HSE06 hybrid DFT gives BeZn2STe2 (P63mc) (+3% biaxial strain in (11-20), no Poisson relaxation) (remark: without LO-TO splitting) a top optical phonon of 551 cm-1.
DFT (PBEsol) gives V2SiO5 (I41/amd) (-4.5% axial strain in the [001] direction) a lowest optical phonon at the zone centre (negative if imaginary) of 97.20 cm⁻¹.
PET-OMat-S (machine-learned potential) gives MgScCuAg3 intermetallic (R3m) a shear modulus (Hill average) of 30.11 GPa, a Young's modulus (Hill average) of 80.23 GPa, a highest zone-centre vibration of the computed cell of 259.6 cm⁻¹, an energy of mixing from MgScCu4 and MgScAg4 in the F-43m structure of 19.71 meV/atom, a Poisson's ratio (Hill average) of 0.332 and a longitudinal speed of sound in a polycrystal of 4.175 km/s.
DD-r2SCANH predicts that InGa7Se6S2 (P3m1) (at 1.5 GPa) has a theoretical smallest direct gap of 2.075 eV.
PET-MAD-S 1.6 (machine-learned potential) predicts that Ba2Ag2AsBi (P-6m2) has an energy of formation of -0.86 eV/atom.
r2SCAN meta-GGA gives Na2AcYS4 (sodium actinium yttrium sulfide) (P2/m) (remark: without LO-TO splitting) a top optical phonon of 275 cm-1.
r2SCAN meta-GGA gives BeCdSe2 (beryllium cadmium selenide) (I-42d) an energy of formation of -0.82 eV/atom.
DFT (PBEsol) gives tetragonal WO3 (P4/ncc) (+3% uniaxial strain along [110]) a lowest optical phonon at the zone centre (negative if imaginary) of -270.6 cm⁻¹.
PET-OMat-S (machine-learned potential) gives In2B2N2SbAs (Cm) (remark: without LO-TO splitting) a top optical phonon of 854 cm-1.
HSE06 hybrid DFT predicts that ZnZrNi2 intermetallic (P4/mmm) has a density of states within about 0.2 eV of the Fermi level of 0.433 states/eV per atom, a mean Fermi velocity of 5.221 10⁵ m/s, a shear modulus (Hill average) of 39.91 GPa, a Young's modulus (Hill average) of 109.1 GPa, an elastic constant C11 of 169.3 GPa and an elastic constant C12 of 117.5 GPa.
DFT (PBEsol) gives LaNi2Ga5 intermetallic (Immm) a transverse speed of sound in a polycrystal of 2.692 km/s and an elastic Debye temperature of 350.4 K.
mBJ predicts that KLaO2 (R3m) (remark: doubtful) has a hole mass (harmonic mean over directions) of 3.485 m_e.